Relaxed structures from a DFT study of interstitial Si near the interface of HfO2/SiO2 on Si(001)

They can include metastable forms and reference structures, such as a clean host or a free molecule. Learned potentials proposed many of the starting structures, and made any amorphous part.

A periodic cell (H4Hf33O130Si123), relaxed in HSE06:
290
Lattice="10.8885 0 0 0 10.8885 0 1.0762 -0.3654 37.9438" pbc="T T T"
O 2.875 2.746 0.191
O 8.343 8.134 0.233
Si 4.046 3.876 0.328
Si 9.477 9.295 0.281
Si 2.025 7.082 0.407
Si 4.129 9.41 0.424
Si 1.616 1.749 0.461
Si 7.224 6.997 0.527
Si 7.53 1.82 0.598
Si 9.201 3.595 0.629
Si 2.86 0.073 1.626
Si 0.265 8.182 1.553
Si 8.51 0.045 1.73
Si 5.698 2.809 1.672
Si 3.049 5.493 1.741
Si 8.339 5.409 1.809
Si 5.657 8.226 1.753
Si 0.123 2.794 1.875
Si 4.3 1.401 2.981
Si 9.815 6.822 2.997
Si 1.559 9.558 2.999
Si 1.584 4.188 3.079
Si 4.373 6.832 3.132
Si 7.06 9.6 3.05
Si 9.812 1.318 3.2
Si 6.957 4.13 3.162
Si 5.659 0.055 4.379
Si 8.378 2.733 4.431
Si 2.957 2.766 4.366
Si 0.242 5.522 4.437
Si 2.942 8.218 4.375
Si 8.434 8.193 4.357
Si 0.292 -0.024 4.484
Si 5.679 5.497 4.526
Si 4.314 9.569 5.745
Si 1.639 1.399 5.771
Si 7.012 1.392 5.765
Si 4.283 4.11 5.778
Si 9.762 4.119 5.756
Si 1.601 6.878 5.765
Si 7.092 6.864 5.786
Si 9.77 9.526 5.772
Si 2.983 0.045 7.132
Si 8.401 0.029 7.079
Si 0.246 2.756 7.101
Si 5.668 2.762 7.107
Si 2.949 5.505 7.1
Si 8.425 5.478 7.136
Si 0.24 8.193 7.134
Si 5.695 8.218 7.107
Si 9.75 1.392 8.441
Si 1.602 4.146 8.44
Si 4.347 1.409 8.481
Si 7.03 4.112 8.462
Si 4.332 6.837 8.457
Si 9.78 6.84 8.494
Si 1.604 9.558 8.467
Si 7.069 9.575 8.453
Si 11.089 0.01 9.787
Si 5.739 0.056 9.8
Si 8.379 2.739 9.808
Si 2.99 2.819 9.78
Si 5.687 5.476 9.822
Si 11.143 5.475 9.818
Si 2.99 8.209 9.814
Si 8.405 8.21 9.825
Si 1.597 1.421 11.01
Si 9.73 4.13 11.119
Si 4.412 9.569 11.126
Si 7.055 1.381 11.228
Si 4.352 4.128 11.217
Si 1.62 6.841 11.158
Si 7.035 6.849 11.168
Si 9.735 9.568 11.214
Si 3.034 0.134 12.303
Si 11.088 2.7 12.355
Si 2.996 5.532 12.538
Si 8.411 5.508 12.503
Si 11.145 8.199 12.505
Si 8.352 -0.011 12.637
Si 5.71 2.748 12.593
Si 5.732 8.223 12.565
Si 1.558 4.06 13.646
Si 1.731 9.644 13.603
Si 9.802 1.377 13.836
Si 4.311 1.335 13.873
Si 7.09 4.139 13.91
Si 4.302 6.941 13.943
Si 9.784 6.862 13.891
Si 7.043 9.51 14.112
Si 0.578 0.204 14.987
Si 2.631 2.517 14.997
Si 10.978 5.21 15.011
Si 8.764 3.003 15.143
Si 5.934 5.779 15.145
Si 3.307 8.782 15.091
Si 5.115 10.412 15.168
Si 8.286 7.88 15.435
O 1.58 1.378 15.536
O 9.875 4.124 15.607
O 7.101 6.793 15.658
H 0.869 5.826 16.106
O 3.058 3.372 16.303
O 11.113 10.156 16.29
O 8.215 2.257 16.49
O 5.218 5.287 16.504
O 2.457 8.617 16.517
H 5.367 -0.058 16.576
O 8.896 8.088 16.961
Si 1.243 9.378 17.297
Si 2.675 3.503 17.863
Si 7.96 2.768 18.006
O 6.557 3.575 17.963
O 1.158 4.089 18.039
Si 5.444 4.754 17.998
O 10.111 5.968 18.011
O 11.247 8.322 18.135
Si 9.831 7.548 18.183
O 1.903 10.44 18.294
O 9.332 3.532 18.449
O 2.768 2.024 18.489
O 3.897 4.412 18.453
Si 10.597 4.551 18.638
O 6.251 5.891 18.893
O 7.662 1.554 19.004
Si 2.074 0.811 19.271
O 9.156 7.786 19.67
O 0.613 1.368 19.782
O 6.827 10.133 19.939
O 10.826 4.748 20.222
Si 7.671 0.597 20.293
Si 6.595 5.348 20.407
O 2.902 0.311 20.549
O 9.257 0.256 20.546
O 5.4 4.257 20.49
O 7.97 4.68 20.918
Si 10.54 1.08 21.029
Hf 6.094 8.799 21.165
O 3.066 2.936 21.289
Si 9.305 8.004 21.273
O 6.417 6.661 21.353
Si 4.141 4.1 21.499
O 7.171 1.248 21.673
O 3.399 5.56 21.739
O 10.425 8.999 21.728
Hf 9.812 4.5 21.826
O 10.088 2.419 21.909
O 4.279 8.123 21.957
O 7.9 8.501 22.004
O 9.436 6.597 22.137
O 11.426 0.386 22.234
O 1.736 7.685 22.152
Hf 2.834 1.152 22.334
Si 3.151 7.018 22.38
O 5.679 10.123 22.527
O 4.632 1.65 23.148
Hf 0.894 9.25 23.115
Hf 7.531 6.607 23.244
Si 5.183 3.347 23.323
O 11.261 4.81 23.291
O 2.77 10.091 23.286
Hf 6.529 0.943 23.54
O 1.608 2.239 23.513
O 6.292 5.019 23.756
O 8.745 4.872 23.897
Hf 10.531 1.646 23.963
Hf 4.548 9.139 23.974
O 8.462 1.905 24.142
O 3.386 6.959 24.052
O 5.913 7.563 24.085
O 3.951 3.977 24.367
Hf 1.845 3.938 24.562
O 11.48 7.877 24.611
O 10.785 -0.173 24.716
Hf 10.329 6.119 24.707
O 8.639 7.433 24.746
O 6.029 10.22 24.921
Hf 7.449 3.534 24.974
Hf 5.045 5.942 25.132
O 11.022 2.998 25.397
O 3.579 0.803 25.453
O 1.229 5.595 25.612
O 6.411 1.675 25.654
O 3.601 8.855 25.839
Hf 2.111 7.387 26.044
O 5.673 4.148 26.065
Hf 4.48 2.391 26.307
O 2.551 3.113 26.291
O 6.618 6.352 26.405
O 8.546 9.771 26.476
O 9.678 6.033 26.59
O 3.669 6.052 26.584
Hf 6.725 -0.213 26.776
Hf 8.239 7.612 26.785
Hf 10.472 10.455 26.793
O 7.937 3.692 26.947
O 1.204 9.115 26.892
Hf 2.998 10.511 26.9
O 1.374 0.747 27.051
O 9.869 1.45 27.145
Hf 0.861 2.673 27.402
O 4.774 0.673 27.59
O 6.433 8.849 27.64
Hf 6.48 4.839 27.926
O 9.901 7.942 28.049
O 1.882 6.965 28.128
O 7.28 1.035 28.296
O 4.924 3.279 28.252
O 10.296 3.935 28.283
Hf 8.776 2.493 28.429
O 2.145 3.872 28.556
Hf 3.229 5.571 28.602
O 7.957 6.157 28.568
Hf 9.881 5.886 28.772
O 5.157 6.291 28.893
O 2.738 9.669 28.893
O 10.547 10.341 28.912
Hf 11.648 8.559 29.009
Hf 5.612 1.648 29.375
Hf 5.718 8.274 29.449
O 0.902 1.883 29.475
O 7.213 3.453 29.486
O 5.384 10.43 29.885
O 3.682 1.446 29.995
O 11.009 6.966 30.144
O 9.23 1.893 30.334
Hf 2.365 2.955 30.353
O 7.32 8.167 30.443
O 3.013 5.105 30.512
Hf 10.829 0.494 30.637
Hf 3.497 10.3 30.578
O 9.488 4.674 30.823
O 4.32 8.395 30.917
O 0.902 9.384 30.921
O 5.797 2.492 31.338
Hf 7.888 3.259 31.46
O 1.901 0.857 31.699
O 1.033 3.738 31.716
Si 10.539 4.524 32.025
Si 7.673 8.405 31.999
O 3.45 3.355 32.211
O 7.033 4.935 32.15
O 9.141 7.864 32.247
Hf 11.132 7.876 32.179
O 9.837 0.083 32.33
O 2.356 7.216 32.336
O 7.426 9.953 32.362
Hf 2.482 5.198 32.545
Si 4.796 2.583 32.62
O 7.786 1.71 32.679
O 11.196 5.838 32.677
O 3.186 9.833 32.743
O 6.469 7.597 32.83
Si 8.368 0.246 32.976
O 4.233 1.107 33.007
O 4.703 5.952 33.04
Hf 4.036 7.949 33.012
Si 2.723 0.468 33.069
O 9.756 3.596 33.135
Si 6.35 5.944 33.171
O 5.427 3.313 33.929
O 11.168 8.724 33.967
O 1.91 0.76 34.396
O 2.405 5.222 34.499
O 8.218 0.068 34.596
O 7.179 5.847 34.568
Si 9.974 3.435 34.791
O 3.398 7.641 34.87
O 11.497 2.874 35.131
O 8.78 2.502 35.305
O 9.62 4.906 35.346
O 9.254 7.465 35.287
O 3.47 2.538 35.399
Si 10.739 8.156 35.403
Si 1.944 1.948 35.507
Si 5.095 2.797 35.45
Si 8.48 6.064 35.526
Si 2.427 6.484 35.501
Si 7.794 1.245 35.615
O 6.184 1.576 35.602
O 11.815 7.018 35.794
O 10.787 9.253 36.628
O 5.431 3.822 36.67
O 1.863 1.267 36.971
O 2.863 5.918 36.958
O 7.862 6.015 37.023
O 8.159 0.789 37.108
H 10.758 3.646 37.242
H 5.848 9.608 37.152
O 4.12 7.911 37.91

A periodic cell (H4Hf33O130Si123), relaxed in HSE06:
290
Lattice="10.8885 0 0 0 10.8885 0 1.0762 -0.3654 37.9438" pbc="T T T"
O 2.878 2.732 0.178
O 8.344 8.117 0.227
Si 4.047 3.864 0.311
Si 9.478 9.278 0.275
Si 1.617 1.736 0.443
Si 2.024 7.067 0.393
Si 4.129 9.397 0.425
Si 7.22 6.983 0.513
Si 7.529 1.805 0.581
Si 9.202 3.58 0.624
Si 2.858 0.061 1.624
Si 0.266 8.167 1.55
Si 8.508 0.03 1.722
Si 5.699 2.795 1.663
Si 3.049 5.478 1.731
Si 8.335 5.395 1.802
Si 5.659 8.211 1.753
Si 0.127 2.776 1.867
Si 4.303 1.388 2.979
Si 9.815 6.806 2.995
Si 1.56 9.543 3.001
Si 1.588 4.171 3.076
Si 4.372 6.815 3.131
Si 7.063 9.585 3.051
Si 9.812 1.303 3.196
Si 6.957 4.115 3.16
Si 5.663 0.043 4.381
Si 8.383 2.72 4.432
Si 2.963 2.752 4.371
Si 0.245 5.507 4.437
Si 2.945 8.204 4.38
Si 8.438 8.179 4.362
Si 0.293 -0.038 4.489
Si 5.68 5.481 4.529
Si 1.644 1.385 5.778
Si 7.018 1.378 5.771
Si 4.29 4.094 5.79
Si 9.768 4.105 5.762
Si 7.096 6.849 5.793
Si 1.604 6.861 5.772
Si 9.773 9.51 5.783
Si 4.321 9.556 5.752
Si 2.991 0.033 7.144
Si 8.404 0.014 7.093
Si 0.254 2.745 7.112
Si 5.68 2.747 7.122
Si 2.952 5.488 7.113
Si 8.433 5.465 7.147
Si 0.246 8.178 7.149
Si 5.701 8.206 7.118
Si 4.358 1.396 8.5
Si 9.76 1.377 8.451
Si 1.607 4.13 8.462
Si 7.045 4.097 8.481
Si 4.336 6.823 8.468
Si 9.787 6.824 8.514
Si 1.614 9.544 8.483
Si 7.073 9.561 8.475
Si 5.742 0.04 9.832
Si 11.102 0.002 9.802
Si 8.4 2.723 9.829
Si 3.003 2.806 9.805
Si 5.693 5.465 9.833
Si 11.151 5.462 9.848
Si 2.998 8.193 9.833
Si 8.413 8.197 9.848
Si 1.615 1.402 11.037
Si 7.073 1.368 11.25
Si 4.364 4.125 11.24
Si 9.75 4.105 11.157
Si 1.633 6.83 11.19
Si 7.035 6.836 11.188
Si 4.411 9.549 11.16
Si 9.753 9.557 11.231
Si 3.025 0.102 12.349
Si 11.134 2.69 12.401
Si 8.403 5.485 12.518
Si 11.158 8.193 12.535
Si 5.725 2.741 12.609
Si 3.019 5.533 12.579
Si 5.736 8.205 12.601
Si 8.376 -0.024 12.659
Si 1.605 4.057 13.709
Si 1.727 9.624 13.687
Si 4.331 1.32 13.879
Si 9.837 1.355 13.86
Si 7.084 4.133 13.947
Si 9.778 6.843 13.886
Si 4.306 6.946 14.011
Si 7.063 9.494 14.129
Si 10.991 5.222 15.02
Si 0.595 0.202 15.078
Si 2.689 2.501 15.05
Si 8.794 2.998 15.127
Si 5.924 5.763 15.216
Si 3.332 8.811 15.178
Si 5.152 10.42 15.189
Si 8.292 7.851 15.443
O 1.609 1.386 15.562
O 9.889 4.13 15.603
O 7.105 6.772 15.717
H 0.858 5.876 16.108
O 3.181 3.228 16.412
O 8.28 2.222 16.467
O 11.187 10.24 16.45
H 5.416 -0.031 16.59
O 5.195 5.286 16.584
O 2.543 8.741 16.649
O 8.946 8.079 16.944
Si 1.294 9.425 17.453
Si 2.692 3.439 17.936
O 6.636 3.562 17.914
O 1.212 4.132 17.949
Si 8.037 2.754 17.972
Si 5.456 4.663 18.039
O 10.131 5.951 18.025
Si 9.86 7.531 18.178
O 11.282 8.291 18.163
O 9.408 3.503 18.427
O 3.978 4.223 18.582
Si 10.662 4.538 18.623
O 1.884 10.395 18.597
O 2.564 2.027 18.68
O 7.737 1.512 18.943
O 6.131 5.755 19.046
Si 1.89 0.836 19.513
O 9.135 7.778 19.636
O 11.235 1.258 19.897
O 6.713 10.189 19.969
O 10.991 4.68 20.19
Si 7.478 0.698 20.29
Si 6.722 5.271 20.488
O 6.004 3.86 20.787
O 8.255 4.89 20.774
O 2.699 0.616 20.873
O 8.946 0.416 20.952
Si 10.367 1.119 21.24
Si 9.331 8.018 21.232
Hf 6.099 8.755 21.171
O 6.439 6.605 21.394
O 6.696 1.524 21.466
O 10.442 9.069 21.576
Hf 9.943 4.579 21.804
O 3.501 5.681 21.769
O 4.243 8.232 21.885
O 7.929 8.5 21.968
O 10.091 2.518 22.089
O 1.677 7.71 22.102
Si 5.747 2.963 22.181
O 9.527 6.675 22.17
O 11.22 0.395 22.431
O 2.53 3.241 22.392
Si 3.122 7.138 22.352
Si 3.832 4.227 22.472
O 5.803 10.053 22.584
Hf 2.78 1.095 22.788
O 4.714 1.585 22.887
Hf 0.768 9.215 23.123
O 11.316 4.952 23.261
Hf 7.599 6.653 23.256
O 2.657 9.993 23.371
Hf 6.541 0.872 23.587
O 6.366 5.134 23.759
O 8.783 4.855 23.852
O 3.385 7.211 24.029
Hf 4.534 9.142 23.998
O 8.356 1.772 24.108
O 1.477 1.876 24.074
O 3.684 4.607 24.102
O 5.932 7.627 24.057
Hf 10.386 1.556 24.178
Hf 1.743 3.876 24.39
O 11.442 7.826 24.608
Hf 7.297 3.586 24.776
Hf 10.339 6.049 24.777
O 8.67 7.413 24.802
O 10.619 10.548 24.77
Hf 5.002 6.002 25.033
O 6.012 10.228 24.988
O 3.587 0.773 25.278
O 6.239 1.788 25.421
O 10.848 3.204 25.407
O 1.276 5.576 25.615
O 5.522 4.15 25.908
O 3.627 8.888 25.888
Hf 2.108 7.388 26.011
O 2.583 3.15 26.155
Hf 4.448 2.378 26.264
O 6.612 6.32 26.383
O 8.476 9.719 26.54
O 3.708 6.148 26.575
O 9.684 6.01 26.661
O 7.838 3.653 26.817
Hf 8.225 7.558 26.81
Hf 10.406 10.394 26.813
Hf 2.938 10.534 26.838
Hf 6.646 10.555 26.842
O 1.322 0.789 26.949
O 1.187 9.123 26.873
O 9.814 1.433 26.979
Hf 0.85 2.732 27.282
O 4.706 0.677 27.518
O 6.374 8.77 27.654
Hf 6.451 4.823 27.821
O 1.87 6.979 28.113
O 9.884 7.951 28.072
O 7.224 1.048 28.197
O 4.927 3.274 28.18
Hf 8.743 2.491 28.299
O 10.258 3.913 28.255
O 2.147 3.863 28.468
Hf 3.213 5.575 28.534
O 7.93 6.117 28.562
Hf 9.861 5.865 28.795
O 2.705 9.724 28.847
O 5.141 6.255 28.898
O 10.529 10.352 28.904
Hf 11.642 8.551 29.001
Hf 5.595 1.669 29.337
O 0.884 1.901 29.415
O 7.205 3.438 29.409
Hf 5.686 8.199 29.463
O 5.369 10.443 29.822
O 3.673 1.477 29.949
O 11.011 6.96 30.143
O 9.193 1.883 30.232
Hf 2.336 2.971 30.293
O 7.309 8.153 30.429
O 2.955 5.112 30.451
Hf 3.487 10.324 30.529
Hf 10.813 0.528 30.592
O 9.492 4.67 30.808
O 4.292 8.409 30.893
O 0.898 9.389 30.9
O 5.792 2.507 31.29
Hf 7.882 3.263 31.38
O 1.902 0.871 31.654
O 1.027 3.733 31.694
Si 10.54 4.523 32.018
Si 7.675 8.417 31.979
O 7.033 4.938 32.109
O 3.456 3.378 32.153
O 9.143 7.879 32.228
Hf 11.134 7.887 32.162
O 9.839 0.121 32.297
O 2.355 7.226 32.32
O 7.431 9.97 32.322
Hf 2.482 5.205 32.506
O 7.786 1.733 32.624
Si 4.793 2.601 32.578
O 11.198 5.841 32.659
O 3.185 9.849 32.713
O 6.473 7.609 32.815
Si 8.367 0.271 32.936
Si 2.719 0.485 33.028
O 4.227 1.127 32.963
O 4.706 5.967 32.998
Hf 4.026 7.964 33.002
O 9.766 3.598 33.129
Si 6.354 5.949 33.135
O 5.418 3.321 33.897
O 11.165 8.728 33.956
O 1.908 0.777 34.358
O 2.416 5.224 34.464
O 7.183 5.843 34.536
O 8.212 0.089 34.556
Si 9.977 3.44 34.78
O 3.396 7.642 34.855
O 11.499 2.879 35.128
O 8.782 2.507 35.294
O 9.62 4.909 35.338
O 9.25 7.465 35.273
O 3.471 2.541 35.379
Si 5.094 2.803 35.422
Si 10.738 8.15 35.389
Si 1.946 1.949 35.486
Si 8.475 6.064 35.507
Si 2.426 6.477 35.477
Si 7.794 1.252 35.592
O 6.185 1.584 35.572
O 11.812 7.006 35.767
O 10.791 9.238 36.623
O 5.428 3.817 36.653
O 1.872 1.256 36.949
O 2.862 5.914 36.937
O 7.853 6.016 37.005
O 8.156 0.785 37.086
H 10.761 3.637 37.24
H 5.849 9.598 37.154
O 4.122 7.898 37.907

A periodic cell (H4Hf33O130Si122), relaxed in r2SCAN:
289
Lattice="10.8885 0 0 0 10.8885 0 1.0762 -0.3654 37.9438" pbc="T T T"
O 2.875 2.725 0.123
O 8.339 8.108 0.179
Si 9.484 9.264 0.245
Si 4.053 3.852 0.27
Si 1.613 1.728 0.4
Si 2.027 7.044 0.354
Si 4.126 9.383 0.397
Si 7.534 1.795 0.542
Si 7.225 6.964 0.481
Si 9.205 3.577 0.582
Si 0.267 8.145 1.524
Si 2.85 0.048 1.595
Si 5.699 2.778 1.632
Si 8.508 0.019 1.694
Si 3.051 5.462 1.702
Si 5.656 8.192 1.724
Si 0.124 2.764 1.835
Si 8.334 5.381 1.782
Si 4.295 1.377 2.958
Si 9.81 6.794 2.982
Si 1.553 9.529 2.983
Si 7.057 9.573 3.029
Si 6.95 4.1 3.142
Si 1.584 4.158 3.054
Si 4.365 6.804 3.113
Si 9.806 1.295 3.177
Si 5.654 0.028 4.369
Si 2.953 2.74 4.361
Si 8.373 2.706 4.428
Si 0.24 5.491 4.428
Si 2.937 8.19 4.373
Si 8.428 8.168 4.354
Si 5.67 5.467 4.519
Si 0.281 10.838 4.478
Si 1.631 1.375 5.775
Si 7.005 1.364 5.771
Si 4.275 4.083 5.789
Si 9.758 4.093 5.764
Si 1.593 6.847 5.772
Si 7.082 6.839 5.791
Si 4.31 9.545 5.752
Si 9.758 9.501 5.783
Si 2.977 0.023 7.15
Si 8.386 0 7.106
Si 0.24 2.732 7.123
Si 5.661 2.734 7.129
Si 2.935 5.475 7.126
Si 5.687 8.195 7.128
Si 8.418 5.454 7.153
Si 0.23 8.164 7.154
Si 4.338 1.387 8.517
Si 9.742 1.366 8.469
Si 1.586 4.12 8.487
Si 7.024 4.088 8.491
Si 4.319 6.814 8.485
Si 9.768 6.813 8.531
Si 1.594 9.535 8.492
Si 7.051 9.551 8.5
Si 11.082 -0.014 9.826
Si 8.374 2.714 9.847
Si 2.98 2.791 9.836
Si 5.718 0.034 9.865
Si 11.122 5.45 9.883
Si 5.674 5.453 9.858
Si 2.976 8.187 9.851
Si 8.393 8.183 9.877
Si 1.585 1.387 11.076
Si 9.708 4.091 11.197
Si 1.61 6.83 11.217
Si 7.012 6.823 11.225
Si 4.375 9.547 11.196
Si 7.052 1.369 11.286
Si 4.342 4.115 11.273
Si 9.732 9.545 11.267
Si 2.989 0.094 12.41
Si 11.087 2.666 12.439
Si 2.99 5.528 12.608
Si 8.362 5.467 12.581
Si 5.703 8.196 12.629
Si 11.137 8.184 12.583
Si 8.357 -0.027 12.698
Si 5.704 2.74 12.661
Si 1.557 4.053 13.717
Si 1.69 9.618 13.763
Si 4.305 1.324 13.935
Si 9.809 1.336 13.938
Si 9.758 6.824 13.934
Si 7.035 4.131 14.043
Si 4.275 6.941 14.05
Si 7.027 9.494 14.156
Si 2.654 2.532 15.075
Si 10.964 5.194 15.079
Si 0.582 0.2 15.182
Si 8.753 2.977 15.206
Si 3.304 8.795 15.242
Si 5.124 10.417 15.247
Si 5.87 5.79 15.312
Si 8.268 7.861 15.461
O 1.595 1.408 15.616
O 9.871 4.096 15.689
O 7.088 6.779 15.774
H 0.869 5.825 16.156
O 3.084 3.341 16.418
O 8.213 2.2 16.541
H 5.403 -0.035 16.646
O 11.231 10.281 16.593
O 5.103 5.458 16.712
O 2.526 8.695 16.718
O 8.945 8.13 16.942
Si 1.317 9.401 17.57
O 6.505 3.62 17.844
Si 7.873 2.77 18.02
Si 2.615 3.407 17.966
O 10.058 5.95 17.982
O 1.09 4.005 18.078
Si 5.328 4.697 18.112
Si 9.814 7.541 18.192
O 11.254 8.278 18.242
O 9.242 3.517 18.514
O 2.707 1.931 18.598
O 3.85 4.245 18.638
Si 10.527 4.534 18.644
O 1.987 10.299 18.739
O 7.417 1.599 19.012
O 5.968 5.623 19.276
Si 2.095 0.805 19.569
O 9.02 7.783 19.616
O 0.589 1.333 19.912
O 6.664 10.149 19.996
O 10.756 4.798 20.213
Si 7.53 0.623 20.282
O 9.131 0.337 20.421
Si 6.398 5.261 20.796
O 2.947 0.643 20.927
Si 10.391 1.098 21.058
O 7.846 4.612 21.081
Si 9.217 8.055 21.208
Hf 6.007 8.884 21.331
O 5.292 4.231 21.426
O 6.389 6.744 21.48
O 3.256 5.828 21.631
O 10.386 9.023 21.555
O 7.091 1.259 21.689
Hf 9.741 4.531 21.818
O 10.032 2.483 21.904
O 4.153 8.305 21.875
O 7.878 8.636 22.043
O 9.349 6.649 22.072
O 1.562 7.779 22.125
O 2.871 3.205 22.186
Si 3.897 4.442 22.181
O 11.017 0.338 22.347
Si 3.019 7.252 22.346
O 5.36 10.369 22.59
Hf 3.202 1.115 22.845
O 11.309 4.861 23.148
Hf 0.7 9.301 23.11
Hf 7.597 6.708 23.303
O 2.588 10.028 23.335
Hf 6.551 0.917 23.578
O 4.929 2.058 23.641
O 1.593 1.865 23.734
O 3.834 4.709 23.827
O 6.481 5.097 23.771
O 8.87 4.907 23.932
Hf 10.436 1.601 23.958
O 8.399 2.037 24.019
O 3.341 7.277 24.028
O 5.886 7.686 24.011
Hf 4.438 9.256 24.126
Hf 1.88 3.87 24.174
O 11.459 7.866 24.628
O 10.635 -0.231 24.732
Hf 10.431 6.064 24.729
O 8.732 7.477 24.789
O 6.235 10.172 24.889
Hf 7.504 3.666 24.961
Hf 5.045 5.995 24.952
O 3.748 0.424 25.116
O 11.014 3.128 25.261
O 1.385 5.526 25.469
O 6.583 1.697 25.611
O 5.612 4.099 25.835
O 2.74 3.054 25.895
Hf 4.603 2.274 25.98
Hf 2.144 7.366 25.963
O 3.714 8.793 26.021
O 6.696 6.293 26.311
O 3.756 6.062 26.495
O 8.612 9.758 26.53
O 9.799 6.025 26.61
Hf 8.293 7.591 26.785
Hf 10.51 10.463 26.772
Hf 6.801 10.628 26.765
O 1.472 0.809 26.863
O 8.006 3.764 26.869
O 1.25 9.138 26.857
Hf 3.021 10.479 26.898
O 9.943 1.497 27.014
Hf 0.953 2.744 27.139
O 4.779 0.691 27.411
O 6.493 8.788 27.576
Hf 6.484 4.859 27.813
O 5.021 3.276 28.071
O 1.902 6.945 28.052
O 9.928 7.939 28.076
O 7.352 1.063 28.217
O 10.406 3.936 28.202
O 2.302 3.794 28.312
Hf 8.881 2.516 28.361
Hf 3.273 5.555 28.462
O 7.987 6.132 28.523
Hf 9.924 5.864 28.763
O 5.192 6.272 28.832
O 2.756 9.707 28.864
O 10.605 10.362 28.865
Hf 11.679 8.539 28.978
Hf 5.667 1.731 29.233
O 0.937 1.887 29.345
O 7.27 3.452 29.387
Hf 5.763 8.242 29.384
O 5.444 10.429 29.727
O 3.746 1.473 29.884
O 11.082 6.932 30.116
Hf 2.385 2.952 30.198
O 9.288 1.913 30.262
O 2.966 5.085 30.37
O 7.363 8.136 30.382
Hf 3.605 10.33 30.511
Hf 10.897 0.513 30.578
O 9.522 4.681 30.735
O 4.378 8.408 30.854
O 0.892 9.371 30.884
O 5.832 2.522 31.227
Hf 7.915 3.256 31.376
O 1.953 0.857 31.598
O 1.055 3.704 31.613
Si 10.572 4.503 31.942
Si 7.706 8.391 31.942
O 3.482 3.356 32.092
O 7.076 4.939 32.071
Hf 11.162 7.862 32.134
O 2.388 7.202 32.25
O 9.169 7.836 32.205
O 9.878 0.116 32.267
O 7.469 9.949 32.276
Hf 2.506 5.175 32.447
Si 4.829 2.593 32.516
O 7.788 1.706 32.596
O 11.23 5.807 32.621
O 3.221 9.828 32.672
O 6.494 7.595 32.778
Si 8.398 0.251 32.899
O 4.275 1.104 32.888
O 4.725 5.934 32.94
Hf 4.056 7.937 32.947
Si 2.759 0.468 32.981
O 9.767 3.579 33.045
Si 6.374 5.935 33.098
O 5.446 3.314 33.842
O 11.197 8.716 33.923
O 1.939 0.761 34.307
O 2.439 5.193 34.408
O 8.242 0.064 34.521
O 7.187 5.825 34.508
Si 9.986 3.428 34.707
O 3.412 7.612 34.802
O 11.51 2.867 35.049
O 8.787 2.502 35.232
O 9.26 7.457 35.233
O 3.488 2.536 35.319
O 9.643 4.903 35.262
Si 1.96 1.945 35.429
Si 5.114 2.796 35.37
Si 2.442 6.446 35.429
Si 10.756 8.132 35.353
Si 7.809 1.238 35.544
O 6.197 1.568 35.52
Si 8.492 6.049 35.465
O 11.823 6.972 35.719
O 5.443 3.808 36.608
O 10.813 9.219 36.59
O 1.87 1.261 36.897
O 2.877 5.885 36.892
O 8.171 0.777 37.041
O 7.88 5.98 36.969
H 5.853 9.59 37.131
H 10.767 3.638 37.197
O 4.122 7.881 37.861
